First-principles data

Formula; Symmetry; Functional; Result
Lu4Sc2IrO12; P1, no. 1; HSE06; "isotropic shear modulus μ (Hill approximation) 73.01 GPa; E_VRH 190.4 GPa; maximum site-projected spin moment 1.462 μ_B; ΔH_mix relative to Sc6IrO12 (R-3) and Lu6IrO12 (R-3) 5.552 meV/atom; Hill-averaged Poisson ratio 0.304; longitudinal sound velocity v_l (polycrystalline) 5.583 km/s"
TaRuAu; I4mm, no. 107; MACE-MPA-0 (machine-learned potential); "isotropic shear modulus μ (Hill approximation) 72.09 GPa; E_VRH 193.1 GPa; C11 261.4 GPa; C12 204.2 GPa; C13 148.0 GPa; C33 282.5 GPa"
Ag2TlAlS4; I-4, no. 82; MACE-MPA-0+D3(BJ) (machine-learned potential); "isotropic shear modulus μ (Hill approximation) 12.23 GPa; E_VRH 34.24 GPa; C11 67.80 GPa; C12 55.61 GPa; C13 53.04 GPa; C33 60.11 GPa"
Cu2HPS4; P1, no. 1; r2SCAN; "isotropic shear modulus μ (Hill approximation) 28.89 GPa; E_VRH 72.57 GPa; Hill-averaged Poisson ratio 0.256; longitudinal sound velocity v_l (polycrystalline) 5.000 km/s; aggregate shear-wave velocity V_S 2.863 km/s; elastic Debye temperature θ_D 368.9 K"